Calculated properties

* InAg6Al (space group P4/mmm): PET-MAD-S 1.6 (machine-learned potential) polycrystalline shear modulus in the Voigt-Reuss-Hill approximation 18.66 GPa, polycrystalline Young's modulus (Hill) 51.92 GPa, elastic stiffness c11 108.5 GPa, elastic stiffness c12 53.64 GPa, elastic stiffness c13 76.51 GPa, elastic stiffness c33 86.08 GPa
* CaWO4 (calcium wolframate) (space group No. 13): DFT (PBEsol) polycrystalline shear modulus in the Voigt-Reuss-Hill approximation 33.88 GPa, polycrystalline Young's modulus (Hill) 89.40 GPa, Poisson's ratio (Voigt–Reuss–Hill average) 0.319, speed of sound (longitudinal, polycrystalline) 4.507 km s⁻¹, transverse elastic wave velocity in the polycrystal 2.322 km s⁻¹ [experiment: CaWO4 (I41/a): Young's modulus 96 GPa; CaWO4 (scheelite, I41/a): shear modulus 37.4 GPa (single crystal, 298 K, isotropic average); CaWO4 (tetragonal, I41/a): Poisson's ratio 0.293 (295 K, Hill average of single-crystal elastic constants), longitudinal speed of sound 4.553 km/s (295 K, Hill average of measured adiabatic single-crystal elastic constants), transverse speed of sound 2.472 km/s (293 K, Hill average of measured adiabatic single-crystal elastic constants)]
* Y2GeBr2 (space group No. 166): DFT (LDA) polycrystalline shear modulus in the Voigt-Reuss-Hill approximation 16.96 GPa, polycrystalline Young's modulus (Hill) 43.25 GPa, elastic stiffness c11 75.33 GPa, elastic stiffness c12 25.38 GPa, elastic stiffness c13 16.11 GPa, elastic stiffness c33 39.95 GPa
* Ti2GeO6 (space group No. 162): rigid-ion Morse (force field) polycrystalline shear modulus in the Voigt-Reuss-Hill approximation 125.6 GPa, polycrystalline Young's modulus (Hill) 320.6 GPa, elastic stiffness c11 423.4 GPa, elastic stiffness c12 177.2 GPa, elastic stiffness c13 142.3 GPa, elastic stiffness c33 387.9 GPa
* In4AlGaN6 (space group No. 6): DFT (PBEsol) polycrystalline shear modulus in the Voigt-Reuss-Hill approximation 66.21 GPa, polycrystalline Young's modulus (Hill) 173.4 GPa, highest phonon frequency at q = 0 for the cell used in the calculation 667.0 cm^-1, mixing enthalpy with respect to Pm In2GaN3 and Pm In2AlN3 0.894 meV/atom, Poisson's ratio (Voigt–Reuss–Hill average) 0.309, calculated Vickers hardness (empirical relation) 9.997 GPa
* Cs2AgIrCl6 (space group No. 164): PET-OMAD-S (machine-learned potential) polycrystalline shear modulus in the Voigt-Reuss-Hill approximation 3.83 GPa, polycrystalline Young's modulus (Hill) 10.07 GPa, elastic stiffness c11 23.67 GPa, elastic stiffness c12 6.97 GPa, elastic stiffness c13 1.15 GPa, elastic stiffness c33 18.19 GPa
* B3P2N (space group No. 156): DFT (PBEsol) polycrystalline shear modulus in the Voigt-Reuss-Hill approximation 141.7 GPa, polycrystalline Young's modulus (Hill) 343.3 GPa, elastic stiffness c11 358.8 GPa, elastic stiffness c12 143.2 GPa, elastic stiffness c13 65.64 GPa
* Si (space group Ia-3): DFT (PBEsol) polycrystalline shear modulus in the Voigt-Reuss-Hill approximation 61.57 GPa, polycrystalline Young's modulus (Hill) 150.3 GPa, elastic stiffness c11 172.2 GPa, elastic stiffness c12 48.60 GPa, elastic stiffness c44 61.43 GPa, Poisson's ratio (Voigt–Reuss–Hill average) 0.221 [experiment: Si (Fd-3m): shear modulus 63.7 GPa (300 K, sqrt(C44(C11-C12)/2) from single-crystal constants), Young's modulus 169 GPa (single crystal, bulk crystal); Si (cubic, Fd-3m): Poisson's ratio 0.28]
* TiTaCu (space group No. 129): PET-OMat-S (machine-learned potential) polycrystalline shear modulus in the Voigt-Reuss-Hill approximation 45.99 GPa, polycrystalline Young's modulus (Hill) 124.4 GPa, elastic stiffness c11 174.0 GPa, elastic stiffness c12 135.8 GPa, elastic stiffness c13 108.8 GPa, elastic stiffness c33 209.3 GPa
* AuIrS2 (space group No. 166): PET-OMat-S (machine-learned potential) polycrystalline shear modulus in the Voigt-Reuss-Hill approximation 35.34 GPa, polycrystalline Young's modulus (Hill) 96.05 GPa, elastic stiffness c11 155.3 GPa, elastic stiffness c12 63.14 GPa, elastic stiffness c13 88.41 GPa, elastic stiffness c33 286.1 GPa
* Hg6S4SeTe (space group No. 156): DFT (PBEsol) polycrystalline shear modulus in the Voigt-Reuss-Hill approximation 14.33 GPa, polycrystalline Young's modulus (Hill) 39.49 GPa, elastic stiffness c11 74.26 GPa, elastic stiffness c12 47.21 GPa, elastic stiffness c13 38.60 GPa, elastic stiffness c33 87.19 GPa
* Ba3SSe2 (space group No. 164): MACE-MPA-0+D3(BJ) (machine-learned potential) polycrystalline shear modulus in the Voigt-Reuss-Hill approximation 25.31 GPa, polycrystalline Young's modulus (Hill) 63.80 GPa, elastic stiffness c11 75.82 GPa, elastic stiffness c12 25.10 GPa, elastic stiffness c13 31.78 GPa, elastic stiffness c33 70.24 GPa
* Sc3RhIn3Si2 (space group No. 189): PET-OMAD-S (machine-learned potential) polycrystalline shear modulus in the Voigt-Reuss-Hill approximation 49.74 GPa, polycrystalline Young's modulus (Hill) 127.8 GPa, elastic stiffness c11 160.6 GPa, elastic stiffness c12 66.67 GPa, elastic stiffness c13 75.14 GPa, elastic stiffness c33 137.4 GPa
* Ga3AlSbAs3 (space group No. 156): DFT (PBEsol) polycrystalline shear modulus in the Voigt-Reuss-Hill approximation 36.50 GPa, polycrystalline Young's modulus (Hill) 92.00 GPa, elastic stiffness c11 116.1 GPa, elastic stiffness c12 43.27 GPa, elastic stiffness c13 29.62 GPa, elastic stiffness c33 138.7 GPa
* Sn3Bi2Se6 (space group No. 162): PET-OMAD-S (machine-learned potential) polycrystalline shear modulus in the Voigt-Reuss-Hill approximation 18.93 GPa, polycrystalline Young's modulus (Hill) 49.11 GPa, elastic stiffness c11 54.69 GPa, elastic stiffness c12 28.60 GPa, elastic stiffness c13 30.65 GPa, elastic stiffness c33 81.18 GPa
* Zr3SeS2 (space group R32): DFT (PBEsol) polycrystalline shear modulus in the Voigt-Reuss-Hill approximation 88.88 GPa, polycrystalline Young's modulus (Hill) 221.4 GPa, highest phonon frequency at q = 0 for the cell used in the calculation 320.6 cm^-1, mixing enthalpy with respect to P-6m2 ZrS and P-6m2 ZrSe 20.62 meV/atom, Poisson's ratio (Voigt–Reuss–Hill average) 0.245, speed of sound (longitudinal, polycrystalline) 6.413 km s⁻¹
* Sn2Ge2STe3 (space group No. 160): DFT (PBEsol) polycrystalline shear modulus in the Voigt-Reuss-Hill approximation 27.18 GPa, polycrystalline Young's modulus (Hill) 67.34 GPa, elastic stiffness c11 91.81 GPa, elastic stiffness c12 23.71 GPa, elastic stiffness c13 28.46 GPa
* Cu3AsSe4 (space group No. 215): PET-OMat-S (machine-learned potential) polycrystalline shear modulus in the Voigt-Reuss-Hill approximation 16.73 GPa, polycrystalline Young's modulus (Hill) 46.17 GPa, elastic stiffness c11 79.78 GPa, elastic stiffness c12 56.25 GPa, elastic stiffness c44 21.18 GPa, Poisson's ratio (Voigt–Reuss–Hill average) 0.380 [experiment: Cu3AsSe4 (I-42m): shear modulus 25.2 GPa (298 K, ultrasound), Young's modulus 70 GPa (298 K)]
* Co5Si (space group No. 65): PET-OMat-S (machine-learned potential) polycrystalline shear modulus in the Voigt-Reuss-Hill approximation 88.60 GPa, polycrystalline Young's modulus (Hill) 227.0 GPa, Poisson's ratio (Voigt–Reuss–Hill average) 0.281, speed of sound (longitudinal, polycrystalline) 5.904 km s⁻¹, transverse elastic wave velocity in the polycrystal 3.257 km s⁻¹, θD from the mean sound velocity 490.4 K
* B7NAs6 (space group No. 146): PET-OMat-S (machine-learned potential) polycrystalline shear modulus in the Voigt-Reuss-Hill approximation 132.2 GPa, polycrystalline Young's modulus (Hill) 305.2 GPa, elastic stiffness c11 329.8 GPa, elastic stiffness c12 60.28 GPa, elastic stiffness c13 46.61 GPa, elastic stiffness c33 358.1 GPa
* AgTi4 (space group No. 139): EAM (force field) polycrystalline shear modulus in the Voigt-Reuss-Hill approximation 31.57 GPa, polycrystalline Young's modulus (Hill) 85.51 GPa, elastic stiffness c11 159.0 GPa, elastic stiffness c12 47.91 GPa, elastic stiffness c13 86.55 GPa, elastic stiffness c33 120.1 GPa
* B3N2P (space group No. 119): DFT (PBEsol) polycrystalline shear modulus in the Voigt-Reuss-Hill approximation 252.5 GPa, polycrystalline Young's modulus (Hill) 579.5 GPa, elastic stiffness c11 611.8 GPa, elastic stiffness c12 51.89 GPa, elastic stiffness c13 143.2 GPa
* AgCd2GaSe4 (space group I-42m): MACE-MPA-0 (machine-learned potential) polycrystalline shear modulus in the Voigt-Reuss-Hill approximation 13.72 GPa, polycrystalline Young's modulus (Hill) 37.13 GPa, elastic stiffness c11 55.39 GPa, elastic stiffness c12 37.53 GPa, elastic stiffness c13 36.48 GPa, elastic stiffness c33 48.00 GPa
* CrW3Si8 (space group C222): SevenNet-l3i5 (machine-learned potential) polycrystalline shear modulus in the Voigt-Reuss-Hill approximation 71.76 GPa, polycrystalline Young's modulus (Hill) 191.2 GPa, highest phonon frequency at q = 0 for the cell used in the calculation 422.2 cm^-1, Poisson's ratio (Voigt–Reuss–Hill average) 0.332, speed of sound (longitudinal, polycrystalline) 5.790 km s⁻¹, transverse elastic wave velocity in the polycrystal 2.904 km s⁻¹